Computed values

HfZr3Nb (P-1) by HSE06 → electronic DOS in a window of about ±0.2 eV centered on the Fermi energy 0.878 states/eV per atom
γ-Ni31Si12, Va_Ni^0 defect (site 2 of 8), 43-atom host supercell by MVS → electronic DOS in a window of about ±0.4 eV centered on the Fermi energy 0.654 states/eV per atom